Computed values

According to transition-state theory on r2SCAN+rVV10, tricarbonyl(1,3-cyclohexadiene)ruthenium adsorbed on a-Al2O3 slab with 7.2 surface OH per nm² (lateral cell area: 1.11 nm²) (remark: not checked against measurements; one patch of a glass that a learned potential made; the slab has a lower form) has an activation energy of non-dissociative desorption at 250 °C (Arrhenius) of 0.83 eV, a log₁₀ of the Arrhenius prefactor for desorption of the intact molecule, in s⁻¹, at 250 °C of 18.4, a log10(k_des/s⁻¹) for molecular desorption at 150 °C of 8.4, a log10(k_des/s⁻¹) for molecular desorption at 250 °C of 10.3, a log10(k_des/s⁻¹) for molecular desorption at 350 °C of 11.6 and a log10(k_des/s⁻¹) for molecular desorption at 450 °C of 12.5.

At the a collision-limit estimate on CCSD(T)//PBE0-D3(BJ) level, the gas-phase reaction RuCpH(CO)2 → RuCpH(CO) + CO (remark: not checked against measurements) shows a log10 of an upper bound on the high-pressure rate constant in s⁻¹ at 200 °C of -8.1, a log10 of an upper bound on the high-pressure rate constant in s⁻¹ at 300 °C of -3.4 and a log10 of an upper bound on the high-pressure rate constant in s⁻¹ at 400 °C of -0.2.